r2SCAN ΔSCF on r2SCAN+rVV10 geometries gives a surface Si atom (bonded to 3 Co and 3 Si, and to C of the adsorbate; 0.1 Å below the adsorbate-free surface's top heavy atom) beside intact adsorbed CF3 on Si-terminated bare CoSi2(111) surface (outermost trilayer Si-Co-Si) (surface coverage 0.91 nm⁻²) (remark: its lab check passed, but had no case like this; at best metastable, as a reacted form is lower) a core-level Si 2p3/2 binding energy (from the Fermi level, calibrated to one measured line) of 99.03 eV, a core-level Si 2p3/2 binding-energy shift (relative to the substrate's own line) of -0.36 eV, an initial-state part of the Si 2p3/2 shift (relative to the substrate's own line) of -0.37 eV and a final-state (screening) part of the Si 2p3/2 shift (relative to the substrate's own line) of 0.01 eV.
PBE0-D3(BJ)//ωB97X-D3(BJ) gives the ionizing electron collision that splits a free YO molecule to give O + Y⁺ + 2e (remark: not checked against measurements; a ground state's spin is unsure) a thermochemical threshold energy at 0 K of 13.38 eV.
ωB97M-V/SMD//B3LYP-D4 predicts that the aqueous cleavage of the Ga-O bond of Ga(OH)2(H2O)-OZn(OH)(H2O)2 (a cluster model of an oxide of In, Ga, Zn or Sn, such as IGZO or ITO) by oxalic acid (1 M etchant, 3 more waters treated explicitly, bond from the metal to the incoming group forms first) (remark: this method missed its lab check; includes the metal's uptake of water; the metal may hold too few waters; forms with a further bridge, which can be much lower, were left out) has a Gibbs energy of the reactant complex relative to the separated reactants (25 °C) of -38.4 kJ/mol, a Gibbs energy of the first intermediate relative to the separated reactants (with the bond whole and a new group other than water on the metal, 25 °C) of -47.6 kJ/mol, a Gibbs energy of the second intermediate relative to the separated reactants (with the bond whole and a new group other than water on the metal, 25 °C) of -69.4 kJ/mol, a Gibbs energy of the third intermediate relative to the separated reactants (with the bond whole and a new group other than water on the metal, 25 °C) of -38.7 kJ/mol and a Gibbs energy of the product complex relative to the separated reactants (25 °C) of -44.0 kJ/mol.
r2SCAN predicts that Cl-decorated O vacancy near the interface of amorphous SiO2 on amorphous InGaZnO4 (1.2 Å into the a-InGaZnO4 from interface 2) (remark: one site in one model; not checked against measurements) has a binding energy (positive if bound) relative to a free Cl atom (charge +1 before and after) of 4.25 eV, a binding energy (positive if bound) relative to a free Cl atom (charge 0 before and after) of 2.89 eV and a binding energy (positive if bound) relative to a free Cl atom (Fermi level at the CBM of amorphous InGaZnO4) of 3.70 eV.
RPBE//r2SCAN+rVV10 gives the reaction Cl(g) → Cl(surface) on rearranged form of bare C54-TiSi2(001), after adsorbing 5.1 Cl per nm² (1.57 nm² surface cell) (remark: not checked against measurements; a rebuilt layer, which a real surface needn't reach) a mean reaction energy (from zero up to this coverage) of -3.60 eV.
HSE06 on r2SCAN geometries gives C-doped GaAs (F-43m, 6.9×10²⁰ cm⁻³, 3.12% of Ga sites substituted) (neutral dopants in a periodic supercell, undoped r2SCAN lattice parameters, without SOC) (remark: not checked against measurements; its carriers are neither clearly free nor bound) a theoretical mean energy of the impurity band in the gap (above the valence band edge) of 1.18 eV, a theoretical bottom of the impurity band in the gap (above the valence band edge) of 0.54 eV, a theoretical top of the impurity band in the gap (above the valence band edge) of 1.32 eV, a filling of the impurity band in the gap of 50 %, a share on C of the impurity band in the gap of 15 % and a share on C's neighbors of the impurity band in the gap of 26 %.
r2SCAN predicts that the B interstitial (B_{i}) in tetragonal rutile tin dioxide (in the lowest-energy configuration along its migration path) (remark: not checked against measurements) has a relaxation volume (charge +3, Fermi level at the valence band top) of 3.7 Å³ and a relaxation volume (charge +3, Fermi level at the conduction band bottom) of 29.4 Å³.
CCSD(T)//ωB97X-D3(BJ) gives the gas-phase dissociative electron attachment e⁻ + Zn(allyl)Cl → ZnCl + allyl⁻ (remark: not checked against measurements) a thermochemical threshold energy at 0 K of 2.18 eV.
rev-vdW-DF2 gives an ordered monolayer of the aminosilane C14H16F17NSi (O-H* + R-SiMe2(NMe2) → O-SiMe2R* + HNMe2, R = 1H,1H,2H,2H-perfluorodecyl) on (0001) face of beta-Si3N4 covered with 6.0 OH and 6.0 NH per nm² (2 molecules/nm², 1 per cell) (remark: this kind of calculation missed its lab check) a monolayer thickness (from the uncoated surface's top atom to the molecules', not counting H) of 10.0 Å.
PBE0-D3(BJ) gives the gas-phase reaction Zn(allyl)Cl → ZnCl + allyl a shortest Zn-C distance to the leaving ligand in the reactant of 1.932 Å, a longest Zn-C distance to the leaving ligand in the reactant of 3.745 Å, a total Wiberg-Mayer bond order to the leaving ligand of 0.66, a relaxed force constant of the bond that breaks of 218 N/m, a Bader charge on the leaving ligand in the reactant of -0.33 e and an electronic dissociation energy to unrelaxed fragments of 299 kJ/mol.
PBEsol ΔSCF on HSE06 geometries predicts that an O atom (bonded to 2 Al at 1.81 to 1.90 Å and 1 Ga at 1.87 Å; 2.7 Å from the defect's centre; 0.8 Å into the amorphous Al2O3 from the interface at the Ga face (0001) of GaN) at an O vacancy (charge 0; 0.8 Å into the amorphous Al2O3 from the interface at the Ga face (0001) of GaN) in a stack of Al2O3-covered GaN(0001) (remark: atoms' shifts narrowly missed their lab check; one small model of the interface; the glass has partly ordered) has a core-level O 1s binding-energy shift (relative to the same atom without the defect) of 0.11 eV, an initial-state part of the O 1s shift (relative to the same atom without the defect) of 0.26 eV and a final-state (screening) part of the O 1s shift (relative to the same atom without the defect) of -0.15 eV.
PW6B95-D3(BJ) on a saddle from the learned potential OrbMol-v2 gives the gas-phase oxidative addition Ru(tmm)(CO)2 + N2H4 → Ru(NH2)2(tmm)(CO)2 (tmm: trimethylenemethane) (remark: not checked against measurements; DFT didn't confirm this saddle) a transition-state electronic energy relative to the separated reactants (triplet path) of 213.7 kJ/mol.
ωB97X-D3(BJ) gives the protonolysis reaction AlF3(g) + HCl(g) → AlClF2(g) + HF(g) a reaction entropy at 298 K and 1 bar of 8.1 J/(mol K) and a zero-point contribution to the reaction enthalpy of 4.0 kJ/mol.
ωB97M-V without VV10//ωB97X-D3(BJ) predicts that gaseous GeH3Et (name: ethylgermane) (remark: not checked against measurements) has a mean static electronic polarizability of 8.84 Å³.
r2SCAN ΔSCF predicts that the N-C pair (N_{O}–C_{Al}) in sapphire (alumina) (charge 0, atom: N with 1 C at 1.29 Å and 3 Al at 1.94 to 2.14 Å, part of the defect) (remark: such values missed their lab check) has a core-level N 1s binding-energy shift (relative to N on O's site at charge -1) of 3.46 eV, an initial-state part of the N 1s shift (relative to N on O's site at charge -1) of 3.50 eV and a final-state (screening) part of the N 1s shift (relative to N on O's site at charge -1) of -0.04 eV.
LAK ΔSCF on r2SCAN geometries predicts that an O atom (bonded to 3 Hf at 2.04 to 2.21 Å; 3.1 Å from the defect's centre; 4.3 Å into the monoclinic HfO2(001) from the electrode's outer plane) at Al on Hf's site (2.8 Å into the monoclinic HfO2(001) from the electrode's outer plane) in a stack of Ti3AlC(001)/monoclinic HfO2(001)/Ti3AlC(001) (remark: atoms' shifts narrowly missed their lab check; one small model of the interface; the stack's own moments are left out) has a core-level O 1s binding-energy shift (relative to the same atom without the defect) of -0.33 eV.